Calculated properties

Formula  Space group  Functional  Heat of formation [eV per atom]
Mo$_2$AsP$_3$  Cm  r2SCAN  -0.48